Simulation summary

ordered Ta0.5Nb0.5N [Pmm2], 2/2 superlattice; SCAN+rVV10 (remark: doubtful: it includes the strain energy of another functional's geometry); E_f: -1.39 eV/atom
In2Te [C2/m]; PET-MAD-S 1.6 (machine-learned potential) (remark: doubtful); E_f: -0.26 eV/atom [experimental value: In2Te (phase not stated): formation enthalpy -19.1 kcal/mol, or -0.276 eV/atom (298 K)]
MnFeNi4Si2 [P4/mmm]; MACE-MPA-0 (machine-learned potential); E_f: -0.36 eV/atom
ordered Hf0.5Zr0.5Nb [Cmm2]; PET-OMat-S (machine-learned potential); E_f: 0.08 eV/atom
IrPtSi2 [Pmc2_1], 1/1 superlattice; DFT-PBEsol; E_f: -0.79 eV/atom
Fe3Co2Ir2Cu [P4/mmm], 2 + 2 superlattice; DFT (LDA); magnetic moment: 1.51 μ_B/atom
ScAlO3 [Pm-3m]; DFT-PBEsol; E_f: -2.99 eV/atom
ordered Mg0.5Zn0.5O [P4/mmm], 3/3 superlattice; PET-OMat-S (machine-learned potential); volume per atom: 9.9 A^3/atom
CoPdNi2 [R-3m]; DFT-r2SCAN; volume per atom: 11.8 A^3/atom
ordered Ta0.5Nb0.5Co4Cu [P-4m2], 1/1 superlattice; DFT-r2SCAN; volume per atom: 12.1 A^3/atom
HgSnSe [Cmme]; PET-OMat-S (machine-learned potential); E_f: -0.27 eV/atom
Li2Nb2FeRuPb2 [P-4m2], 2 + 2 superlattice; DFT-PBEsol; volume per atom: 15.4 A^3/atom
TaNbCSe2, two-dimensional (2D) nanosheet, two monolayers stacked with a 180° twist, selenium above carbon; v2-sregTM (remark: doubtful); work function: 5.15 eV
Ti4InPb [Amm2], 1/1 superlattice; rev-vdW-DF2; density of states N(E) averaged over approximately EF ± 0.4 eV: 1.138 states/eV per atom
ordered Mo0.25W0.75 [Immm]; DFT-PBEsol; volume per atom: 15.6 A^3/atom
MgZr2In [P4/mmm]; PET-OMAD-S (machine-learned potential); isotropic shear modulus μ (Hill approximation): 34.53 GPa; Hill-averaged Young's modulus: 90.89 GPa; C11: 104.8 GPa; C12: 66.13 GPa; C13: 71.37 GPa; C33: 115.4 GPa
Sr2Sb2O4BrCl [P-1], 2 + 2 superlattice; optB88-vdW; theoretical energy band gap: 3.36 eV
Mn2Pd4SiGe [Amm2], 1 + 1 superlattice; MACE-MPA-0 (machine-learned potential); E_f: -0.40 eV/atom
CVMo [P-3m1], 4/4 superlattice; v2-sregTM; density of states N(E) averaged over approximately EF ± 0.4 eV: 0.547 states/eV per atom
MgAgP [P4/nmm]; DFT (LDA) (remark: doubtful: it includes the strain energy of another functional's geometry); E_f: -0.25 eV/atom
ordered Sr0.5Ca0.5O [R-3m], 1/1 superlattice; MVS; orientationally averaged effective hole mass (harmonic average): 0.904 m0
PdB [Pnma]; DFT-r2SCAN (remark: doubtful: it relaxed to a cell whose proportions differ from the given one's by over 8%); volume per atom: 10.7 A^3/atom
Pd2AlSn [Pmc21], 1 + 1 superlattice; DFT-PBEsol; density of states N(E) averaged over approximately EF ± 0.4 eV: 0.278 states/eV per atom; highest Gamma-point phonon wavenumber of the calculated cell: 325.2 1/cm
Zr4CoRh [P4/nmm], 2/2 superlattice; DFT-PBEsol; volume per atom: 18.1 A^3/atom
Co2Ni2In2BiSb [Pm], 1/1 superlattice; DFT-r2SCAN; ρ_calc: 9.488 g/cm³; mean NN distance: 2.567 Å; lattice parameter a: 5.171 Å; lattice parameter b: 3.920 Å; cell length c: 6.870 Å; conventional unit cell angle β: 90.05 degrees
Li2Cd2Ag [P4/n], 2/2 superlattice; PET-MAD-S 1.6 (machine-learned potential); bulk elastic modulus: 42 GPa
GdLuO3 [P-3m1], 2/2 superlattice; DFT-HSE06; theoretical energy band gap: 5.66 eV
W2RhAg [P4/mmm]; DFT-r2SCAN; E_f: 0.42 eV/atom
HfSnPb [C2/m], 2/2 superlattice; DFT-r2SCAN; volume per atom: 23.9 A^3/atom
TiGeO4 [P2_1], 4/4 superlattice; DD-r2SCANH; theoretical energy band gap: 7.27 eV
CuAlTe2 [I-42d]; DFT-r2SCAN; volume per atom: 27.4 A^3/atom
ordered Cs0.5K0.5BaSb [P-6m2], 2/2 superlattice; DFT-HSE06; ρ_calc: 4.677 g/cm³; mean NN distance: 3.597 Å; lattice parameter a: 6.118 Å; cell length c: 15.12 Å; average distance d_avg from K to the 14 nearest atoms: 3.946 Å; average distance d_avg from Cs to the 14 nearest atoms: 4.002 Å